Relaxed structures from a DFT study of the reaction N2H4* → 2 NH2* on Ru(10-15) precovered with 5.9 C2H5 per nm²

They can include metastable forms and reference structures, such as a clean host or a free molecule. Learned potentials proposed many of the starting structures, and made any amorphous part.

A slab (C16H40Ru80), relaxed in rev-vdW-DF2 with the first 40 atoms held:
136
Lattice="12.5651 0 0 -1.1695 10.7792 0 0 0 25" pbc="T T F"
Ru 6.883 0.747 6
Ru 6.591 3.442 6
Ru 6.299 6.136 6
Ru 6.006 8.831 6
Ru 0.308 0.034 6.134
Ru 0.016 2.728 6.134
Ru -0.276 5.423 6.134
Ru -0.569 8.118 6.134
Ru 4.544 1.856 6.803
Ru 4.252 4.551 6.803
Ru 3.96 7.246 6.803
Ru 3.667 9.941 6.803
Ru 10.535 1.143 6.937
Ru 10.242 3.838 6.937
Ru 9.95 6.533 6.937
Ru 9.657 9.227 6.937
Ru 2.498 0.271 7.607
Ru 2.205 2.966 7.607
Ru 1.913 5.661 7.607
Ru 1.621 8.355 7.607
Ru 8.196 2.252 7.741
Ru 7.903 4.947 7.741
Ru 7.611 7.642 7.741
Ru 7.318 10.337 7.741
Ru 0.159 1.381 8.411
Ru -0.134 4.075 8.411
Ru -0.426 6.77 8.411
Ru -0.718 9.465 8.411
Ru 6.149 0.667 8.544
Ru 5.857 3.362 8.544
Ru 5.564 6.057 8.544
Ru 5.272 8.752 8.544
Ru 10.385 2.49 9.214
Ru 10.092 5.185 9.214
Ru 9.8 7.88 9.214
Ru 9.508 10.574 9.214
Ru 3.81 1.777 9.348
Ru 3.518 4.471 9.348
Ru 3.225 7.166 9.348
Ru 2.933 9.861 9.348
Ru 8.34 0.912 10.001
Ru 8.051 3.601 10.004
Ru 7.767 6.299 10.008
Ru 7.47 8.988 10.004
Ru 1.765 0.174 10.13
Ru 1.475 2.882 10.128
Ru 1.181 5.584 10.122
Ru 0.874 8.27 10.107
Ru 6 2.018 10.796
Ru 5.7 4.697 10.796
Ru 5.39 7.414 10.779
Ru 5.129 10.1 10.775
Ru 11.979 1.284 10.95
Ru 11.681 4.006 10.935
Ru 11.385 6.709 10.918
Ru 11.096 9.389 10.946
Ru 3.952 0.43 11.605
Ru 3.652 3.117 11.619
Ru 3.337 5.805 11.643
Ru 3.014 8.505 11.634
Ru 9.629 2.413 11.714
Ru 9.356 5.105 11.704
Ru 9.088 7.801 11.693
Ru 8.764 10.502 11.693
Ru 1.31 4.233 12.307
Ru 0.984 6.927 12.332
Ru 7.58 0.832 12.433
Ru 1.583 1.499 12.351
Ru 0.65 9.656 12.427
Ru 7.314 3.539 12.502
Ru 6.945 6.223 12.461
Ru 6.674 8.912 12.477
Ru 11.848 2.695 13.099
Ru 11.649 5.264 13.147
Ru 4.758 7.349 13.215
Ru 11.329 7.936 13.179
Ru 4.402 10.065 13.229
Ru 10.875 10.736 13.167
Ru 5.292 1.912 13.325
Ru 4.98 4.663 13.27
H 2.255 1.227 14.111
C 2.242 0.064 14.202
H 9.674 0.368 14.31
H 8.734 4.821 14.34
H 2.158 10.647 14.279
H 7.302 6.762 14.421
H 7.127 8.525 14.422
C 8.024 3.987 14.499
C 6.499 7.568 14.499
H 9.601 2.518 14.739
H 3.637 4.151 14.732
H 9.089 9.525 14.677
C 9.371 10.589 14.708
H 3.724 2.437 14.895
C 4.4 3.323 14.906
C 6.077 0.264 15.04
H 6.231 1.4 15.009
H 11.849 3.006 15.022
C 11.987 4.154 14.965
H 7.182 4.404 15.076
H 1.573 3.947 15.196
C 11.116 7.576 15.248
H 5.945 10.716 15.244
C 8.725 2.897 15.291
H 8.081 2.03 15.501
H 11.104 4.492 15.539
C 0.4 10.586 15.54
H -0.688 10.72 15.495
H 9.557 6.08 15.626
H -0.594 6.971 15.59
H 8.974 7.751 15.615
H 11.328 8.617 15.551
C 0.729 4.437 15.707
H 0.954 5.514 15.745
C 9.822 7.112 15.898
H 0.6 9.559 15.878
C 5.995 7.524 15.951
H 5.348 6.651 16.119
C 10.796 0.238 16.155
H 4.27 0.605 16.232
H 11.228 1.247 16.244
H 5.406 8.42 16.182
H 3.583 9.687 16.156
C 3.973 10.716 16.212
H 1.94 0.502 16.319
H 9.082 3.281 16.267
C 5.034 3.518 16.283
H 5.522 4.498 16.374
H 5.795 2.758 16.512
H 9.839 0.252 16.71
H 0.7 4.059 16.747
H 6.832 7.47 16.67
H 10.289 10.32 16.689
H 9.903 7.151 17.001
H 4.262 3.466 17.072
H 5.663 0.041 17.18
